Computed values

At the r²SCAN+rVV10 level, NaTl4I5 in Immm, no. 71 shows an average atomic basin volume of sodium from Bader analysis of 10.9 Å^3, an average atomic basin volume of thallium from Bader analysis of 33.4 Å^3 and an average atomic basin volume of iodine from Bader analysis of 51.5 Å^3. At the r2SCAN meta-GGA level, YPd6Si4 in P-6m2 shows a minimum palladium–silicon bond distance d_min of 2.40 Å and a minimum yttrium–silicon bond distance d_min of 3.06 Å. According to r2SCAN meta-GGA, La2Ir in Pnma, no. 62 has an average volume per atom of 33.8 Å³/atom. At the r2SCAN meta-GGA level, AgV2O6 in P-1, no. 2 shows an E_form of -1.99 eV atom⁻¹. According to r2SCAN meta-GGA, Y5GeP4 in I4/m, no. 87 has a mean ε2 over 800–2500 nm (interband only, no Drude term) of 13. According to r2SCAN meta-GGA, Bi2Pd3O8 in C2/m, no. 12 has a pressure coefficient of the band gap dE_g/dP of -22.0 meV/GPa, a calculated volumetric deformation potential of the energy gap of 2.93 eV, a calculated V(∂Eg^dir/∂V) of 0.97 eV, a logarithmic volume derivative of the magnetic moment of 0.20 and a bulk modulus of 133 GPa. According to r2SCAN meta-GGA, ScGaF6 in Fm-3m, no. 225 has a C11 of 277 GPa, a C12 of 29.3 GPa and a C44 of 25.9 GPa. According to r²SCAN+rVV10, K3Tb2DySe6 in C2/m, no. 12 has an E(VB) − E(VB−1) of 0.00 eV. At the r2SCAN meta-GGA level, Rh3Zn in Cmmm, no. 65 shows a plasma energy of 6.95 eV, an rms electron group velocity at EF of 5.50 ×10⁵ m/s, a product of resistivity and mean free path of 5.99 ×10⁻¹⁶ Ω m², a smallest intraband plasma frequency of 6.13 eV, a maximum plasma frequency of 8.13 eV and a ρλ product along the best axis of 4.63 ×10⁻¹⁶ Ω m². According to r2SCAN meta-GGA, Mg3Ag4Al in R-3m has a reflectance trough wavelength of 700 nm and a reflectance at the dip minimum of 53 %. At the r2SCAN meta-GGA level, CaPdO(AsO4) in P-1 shows an absolute value of the nuclear quadrupole coupling constant of arsenic of 41.5 MHz and a highest zero-field quadrupole resonance frequency of the As nuclei of 22.0 MHz. At the r²SCAN+rVV10 level, C22H18O6 in C2, no. 5 shows an average atomic basin volume of carbon from Bader analysis of 9.5 Å^3, an average atomic basin volume of hydrogen from Bader analysis of 6.0 Å^3 and an average atomic basin volume of oxygen from Bader analysis of 15.8 Å^3. At the r²SCAN+rVV10 level, RbScAu2Sb2 in P-3m1 shows an imaginary part of the interband dielectric function at 0.5 eV of 16, an imaginary part of the interband dielectric function at 0.75 eV of 4.4, an imaginary part of the interband dielectric function at 1 eV of 5.0, an imaginary part of the interband dielectric function at 1.25 eV of 9.0, an imaginary part of the interband dielectric function at 1.5 eV of 10 and an imaginary part of the interband dielectric function at 2 eV of 20. At the r2SCAN meta-GGA level, Ti9In2Ga in P4/mmm, no. 123 shows a bulk elastic modulus of 101 GPa. At the r²SCAN + spin-orbit coupling level, K3Mg2PaO6 in C2/m shows a valence-band spin-splitting energy of 0.00 meV, a valence-band spin-splitting strength αv of 0.00 eV Å, a conduction-electron spin splitting of 0.00 meV and a linear spin-splitting coefficient of the conduction band of 0.00 eV Å. At the HSE06 hybrid DFT level, Tl2SrNpS4 in P2/m shows a calculated electronic band gap of 1.36 eV. According to r²SCAN+rVV10 shifted to the HSE06 gap, TlAuS in Pmma has a na(589 nm) of 3.68, an index of refraction for b-polarized light (589 nm) of 3.93 and an index of refraction along c at a wavelength of 589 nm of 4.16. At the r²SCAN+rVV10 level, gamma-elemental sulfur in P2/c, no. 13 shows a S 3p orbital occupancy per atom of 4.1 and a normalized first moment of the occupied S 3p projected density of states about the VBM of -3.40 eV. According to r²SCAN+U, sodium tetrahydroxocuprate (Na2Cu(OH)4) in Pna21, no. 33 has a Cu-site Vzz of -10.8 ×10²¹ V/m², a Cu quadrupolar asymmetry parameter ηQ of 0.11, an absolute value of the nuclear quadrupole coupling constant of copper of 57.3 MHz and a highest zero-field quadrupole resonance frequency of the Cu nuclei of 28.7 MHz. At the r2SCAN meta-GGA level, CaSiN2 in Pbca shows a Si 3p orbital occupancy per atom of 1.2, a normalized first moment of the occupied Si 3p projected density of states about the VBM of -4.30 eV, a N 2p orbital occupancy per atom of 4.7 and a normalized first moment of the occupied N 2p projected density of states about the VBM of -2.36 eV. At the r2SCAN meta-GGA level, Am2MoN4 in Fddd, no. 70 shows an average atomic basin volume of americium from Bader analysis of 18.8 Å^3, an average atomic basin volume of molybdenum from Bader analysis of 11.8 Å^3 and an average atomic basin volume of nitrogen from Bader analysis of 14.6 Å^3. According to r2SCAN meta-GGA, CaLaAgS3 in Cmcm, no. 63 has a CBM effective mass of 1.20 mₑ. At the r²SCAN shifted to the HSE06 gap level, KPdF5 in C2/c shows an absorption threshold for vertical transitions at α = 1 μm⁻¹ of 3.32 eV, a calculated absorption threshold measured from the band-gap energy of 0.58 eV, an absorption threshold for vertical transitions at α = 10 μm⁻¹ of 3.38 eV, an optical absorption coefficient for vertical transitions at a wavelength of 589 nm of 0.00 per μm and a limiting efficiency of a 0.5-micrometre-thick solar cell based on the direct absorption spectrum of 3.2 %. According to r²SCAN+rVV10 shifted to the HSE06 gap, NaAu(CN3S2)2·3H2O in P-1, no. 2 has a refractive index extrapolated to infinite wavelength of 1.99, an ion-clamped dielectric constant of 3.97, a real part of the complex refractive index at 589 nm of 2.09, a birefringence in the long-wavelength limit of 0.338, an optical anisotropy Δn (589 nm) of 0.407 and a νd of 12. According to r2SCAN meta-GGA, Y3Ir8B6 in Fmmm has a real part of the dielectric function at 633 nm of 6.3 and an imaginary relative permittivity (2nk) at 633 nm of 25. According to r2SCAN meta-GGA, BaAgF6 in P-1, no. 2 has a pressure coefficient of the band gap dE_g/dP of -11.0 meV/GPa, a calculated volumetric deformation potential of the energy gap of 0.45 eV, a calculated V(∂Eg^dir/∂V) of 0.44 eV, a logarithmic volume derivative of the magnetic moment of -0.08 and a bulk modulus of 41.0 GPa. According to r2SCAN meta-GGA, Ta12Sn3Sb in Pmmm, no. 47 has a nearest-neighbour Ta–Ta distance of 2.64 Å, a minimum tantalum–antimony bond distance d_min of 2.94 Å and a minimum tantalum–tin bond distance d_min of 2.95 Å. According to r²SCAN+rVV10 shifted to the HSE06 gap, C10H12N2O5 in P21, no. 4 has a refractive index extrapolated to infinite wavelength of 1.71, an ion-clamped dielectric constant of 2.94, a real part of the complex refractive index at 589 nm of 1.75, a birefringence in the long-wavelength limit of 0.126, an optical anisotropy Δn (589 nm) of 0.142 and a νd of 31. According to r2SCAN meta-GGA, Cu5ZnGa2 in P4/mmm, no. 123 has a reflectance at a wavelength of 450 nm of 55 %, a reflectance at a wavelength of 550 nm of 48 %, a reflectance at a wavelength of 633 nm of 42 % and a reflectance at a wavelength of 650 nm of 59 %. According to r2SCAN meta-GGA, PdAgAu6 in P4/mmm, no. 123 has an elastic shear modulus of 26.2 GPa, a Young's modulus of 74.4 GPa, a ν of 0.42, a crystal density of 16.9 g/cm³, a bulk modulus of 151 GPa and a universal elastic anisotropy (AU) of 0.92. According to r²SCAN + spin-orbit coupling, Na2AgScF6 in R3 has a valence-band spin-splitting energy of 23 meV, a valence-band spin-splitting strength αv of 0.12 eV Å and a conduction-electron spin splitting of 0.00 meV. According to HSE06 hybrid DFT, Na2InF5 in Cmcm, no. 63 has a calculated electronic band gap of 6.95 eV.